Crystal & Symmetry & System & Method & Theoretical band gap [eV] \\
\hline
Al2NbTi & Pmn2_1 & - & HSE12s & 0.00 \\
Ag2Zn & I4/mmm & +2.4% biaxial strain parallel to (100), zero out-of-plane strain & M11-L & 0.00 \\
Rb2CdF4 & I4/mmm & - & r2SCAN+D3(BJ)-ATM & 4.63 \\
AlMoTaTi3 & I4/mmm & - & HSE06 hybrid DFT & 0.00 \\
InN4Sc3 & Pmmm & +2.4% biaxial strain parallel to (010), zero out-of-plane strain & HSE06 hybrid DFT & 1.79 \\
Ag2O3 & Fdd2 & - & TASK & 0.83 \\
Mg7Se2Te5 & R3m & +5.4% shear strain between [11-20] and [0001] & HSE06 hybrid DFT & 2.65 \\
HfWTi2Si4 & Pm & on the lattice of HfZrTi2Si4 & HISS+SOC & 0.00 \\